Calculated properties

| compound | case | method | remark | result |
|---|---|---|---|---|
| Ge(111) surface with each topmost Ge atom bonded to one H atom | etch step (*Ge)SiH(OH)2 + HF(g) → *GeH + SiHF(OH)2(g) (HF breaking the last Si-Ge back bond), A_cell = 1.25 nm² | r2SCAN+rVV10 | not checked against measurements | E_ads of the reactant (negative if bound) -0.50 eV; reaction energy ΔE_r (free reactants → free products) -1.24 eV; ΔE_rxn from isolated reactants to adsorbed products (before desorption) -1.42 eV; desorption energy of the gas-phase product 0.17 eV |
| bare GaAs(110) surface | reaction Bi(CH3)3(g) → Bi(CH3)2* + CH3* (dissociative adsorption; Bi(CH3)2 goes to the As atom and CH3 to the Ga atom) at two bonded surface atoms (bare Ga and bare As), in-plane supercell area 1.35 nm² | rev-vdW-DF2//r2SCAN+rVV10 | not checked against measurements | reactant adsorption energy (negative if bound) -0.72 eV; energy of the product relative to the separated reactants -1.36 eV |
| a-SiO2 with 4.1 F/nm² | ligand transfer F* + BBr3 → Br* + BFBr2, which hands Br to a top Si atom (originally bonded to 3 O and 1 F), 1.45 nm² slab cell | RPBE//r2SCAN+rVV10 | not checked against measurements; one patch of a glass that a learned potential made; the surface is metastable, as it has a lower form | reactant adsorption energy before reaction (negative means binding) 0.40 eV; reaction energy ΔE = E(separated products) − E(separated reactants) -0.02 eV; energy of reaction from the isolated reactants to the adsorbed products, without desorption 0.81 eV; product desorption energy -0.83 eV |
| (0001) β-Si3N4 bearing 6.0 Si-H bonds and 6.0 NH groups per nm² | etch step (*N)2(*NH)SiH + H2O(g) → (*N)2SiH(OH)···*NH2 (H2O adding across the Si-N back bond (to *NH)), A_cell = 1.50 nm² | HSE06-D3(BJ)//r2SCAN+rVV10 with a ωB97M-V cluster correction | not checked against measurements | E_ads of the reactant (negative if bound) -0.37 eV; E(product) − E(separated reactants) 0.56 eV |
| Si(100)-2×1 slab with the dangling bond of every dimer atom saturated by one H | reaction Si-H* + AlH3(NMe3) → Si-AlH2(NMe3)* + H2 (ligand exchange on a hydrogen-ended surface), A_cell = 1.18 nm² | HSE06-D3(BJ)//r2SCAN+rVV10 with a CCSD(T) cluster correction | not checked against measurements | E_ads before reaction (negative = bound) -0.49 eV; reaction energy after byproduct desorption, relative to the separated reactants -0.59 eV; E(adsorbed products before desorption) − E(separated reactants) -0.51 eV |
| (100)-oriented Si0.5Ge0.5 with a 2×1 surface whose dimer atoms each carry one Cl | etch step H(g) → H (on the site's neighbour Ge), with the surface's Si-Ge parted (the first reaction of H• near the Si-Ge back bond of (*Ge)2SiCl2; once the site has reacted with 1 Cl2), near the site: one Ge that starts bonded to Si at 2.37, Si at 2.39, Si at 2.42 and Ge at 2.47 Å, 1.22 nm² cell | rev-vdW-DF2//r2SCAN+rVV10 | not checked against measurements; includes the strain of a crowded layer; one random arrangement of the alloy | E_ads of the reactant (negative if bound) -0.07 eV; E(product) − E(separated reactants) -1.20 eV |
| Cu(110) surface, no adsorbates or surface termination groups | reaction Ti(NMe2)4 → Ti(NMe2)3* + NMe2* (dissociative adsorption), in-plane supercell area 1.08 nm² | r2SCAN+rVV10 | not checked against measurements | reactant adsorption energy (negative if bound) -2.35 eV; energy of the product relative to the separated reactants -2.28 eV; product energy referenced to the separated reactants, at the energetically preferred site found -2.76 eV |
| hydroxylated hexagonal-phase La2O3 (0001) (OH coverage = 10.0 nm⁻²) | reaction O-Zr(C5H5)(NMe2)2* + H2O → O-Zr(C5H5)(NMe2)(OH)* + HNMe2 (co-reactant's ligand exchange; following O-H* + ZrCp(NMe2)3 → O-Zr(C5H5)(NMe2)2* + HNMe2; the grafted Zr is bonded to one O and one OH of the surface), in-plane supercell area 1.20 nm² | ωB97M-V//r2SCAN+rVV10 | not checked against measurements | reactant adsorption energy (negative if bound) -0.78 eV; net reaction energy including product desorption, from separated reactants to separated products -0.93 eV; energy of reaction from isolated reactants to adsorbed products, before any product desorbs -1.14 eV; desorption energy of the gaseous product 0.22 eV |